First-principles data

- zinc blende CdTe in F-43m, no. 216, Cl atom occupying a Te lattice site complexed with the H interstitial, charge 0, atom: Te with 4 Cd at 2.84 to 2.86 Å, 4.6 Å from the defect: r2SCAN ΔSCF (remark: such values missed their lab check, which had only other elements) Te 3d core-level shift relative to the perfect crystal 0.09 eV, initial-state Te 3d binding-energy shift with respect to the pristine crystal 0.09 eV, final-state contribution to the Te 3d core-level shift relative to the perfect crystal 0.00 eV